Simulation summary

Al4GaSb3Se3 (Pmm2) | r2SCAN meta-GGA | formation energy -0.6 eV atom⁻¹
wurtzite-stannite Cu2MgSe4Si, Pb substituting for Si (Pb_Si), site fraction 1/4 | r2SCAN meta-GGA (remark: doubtful) | calculated largest energy gap near the Fermi level 0.880 eV
GaOSc3 (Cmcm) | r2SCAN meta-GGA | θD from the mean sound velocity 535.6 K
Mo2O9Zn3 (P2_1/m), H substituting for O (H_O) (site 7 of 7), site fraction 1/18 | HSE06 hybrid DFT | ⟨dNN⟩ at the dopant site 1.728 Å | change in average atomic volume -0.178 %
Co2Pt2Ni3 (R-3m) | r2SCAN+rVV10 (remark: doubtful: it includes the strain energy of another functional's geometry) | formation energy 0.0 eV atom⁻¹
C5Ta6 (C2/m) | r2SCAN+rVV10 | formation energy -0.8 eV atom⁻¹
Au9Mg2Zn (P4/mmm), neutral B at an interstitial site (B_i), calculated in a cell of 24 atoms | HSE06 hybrid DFT | electronic DOS in a window of about ±0.4 eV centered on the Fermi energy 0.240 states/eV per atom
SrTa2O6 (Pnma), Ag substituting for Sr, 1 in 4 | r2SCAN+D3(BJ)-ATM | calculated largest energy gap near the Fermi level 2.589 eV | calculated energy gap between occupied and unoccupied states 0.280 eV [observed: undoped SrTa2O6 (orthorhombic, Pnma): band gap = 4.4 eV]
Ag5Mg4Zn, (110) thin film, t ≈ 9 Å, outermost Mg atoms replaced with Al | HSE06 hybrid DFT | work function φ 4.5 eV
B4ReU (Cmmm), Hf substituting for U (Hf_U), site fraction 1/4 | r2SCAN meta-GGA | cell parameter a 7.273 Å | unit cell dimension b 9.290 Å | lattice parameter c 3.563 Å | mean distance between the dopant and its 18 nearest neighbours 2.764 Å | change in average atomic volume -1.420 %
SbSn4Sr3 (I4/mcm), La substituting for Sr (La_Sr) (11-fold site), site fraction 1/12 | r2SCAN meta-GGA | cell parameter a 8.948 Å | lattice parameter c 12.77 Å | mean distance between the dopant and its 11 nearest neighbours 3.627 Å | change in average atomic volume -0.820 %
Cd2SeTe2Zn(100) surface (I-4m2), 4.4 Å thick layer | HSEsol | IP 5.9 eV
AsCNbZr (P-3m1), neutral missing As atom (v_As), 32-atom supercell, referenced to the pure elements | r2SCAN+D3(BJ)-ATM | E_form 3.2 eV
AsAu2Cs4Sb (Amm2), neutral Au on the Sb site (Au_Sb), 32-atom supercell, referenced to the pure elements | r2SCAN meta-GGA | E_form 2.0 eV
AgCNO (P2_1/m) | HSE06+BSE | optical reflectivity at a wavelength of 589 nm 13.20 % | refractive index at 589 nm 2.141
AuCo2S4 (I4_1/amd), neutral missing Co atom (v_Co), calculated in a cell of 28 atoms | HSE06 hybrid DFT | electronic DOS in a window of about ±0.4 eV centered on the Fermi energy 0.343 states/eV per atom